- Hf₄ZrSe₁₀, ultrathin sheet, biaxial in-plane strain ε = +4.8%: PET-OMAD-S (machine-learned potential) energy relative to the unstrained cell 37.51 meV/atom, mean in-plane stress, positive in tension 2.919 N/m
- Bi₂S₃, ultrathin sheet, biaxial in-plane strain ε = -1%: PET-MAD-S 1.6 (machine-learned potential) energy relative to the unstrained cell 1.473 meV/atom, mean in-plane stress, positive in tension -0.845 N/m
- KLaRu₂O₆ [Amm2], (001) plane strained biaxially by +4.5%: rev-vdW-DF2 energy relative to the unstrained cell 49.95 meV/atom, mean in-plane stress, positive in tension 13.71 GPa
- GaAlAs₂ [P3m1], (0001) plane strained biaxially by -0.8%: GFN1-xTB (tight binding) energy relative to the unstrained cell 1.245 meV/atom, mean in-plane stress, positive in tension -1.113 GPa
- Mg2SnGeO6 [Cm], -1.6% biaxial strain in the (100) plane: DFT (PBEsol) energy relative to the unstrained cell 4.100 meV/atom, mean in-plane stress, positive in tension -3.287 GPa
- Zr₄CN₃ [Pm3̄m], (001) plane strained biaxially by -4.5%: PET-MAD-S 1.6 (machine-learned potential) energy relative to the unstrained cell 100.2 meV/atom, mean in-plane stress, positive in tension -32.70 GPa
- KNaPbN₂ [P4̄m2], uniaxial strain ∥ [110]: +0.75%: DFT (PBE) energy relative to the unstrained cell 0.269 meV/atom, uniaxial stress, positive in tension 0.703 GPa
- RhSi [P2₁/c], uniaxial strain ∥ [001]: -3.6%: PET-OMAD-S (machine-learned potential) energy relative to the unstrained cell 10.99 meV/atom, uniaxial stress, positive in tension -7.780 GPa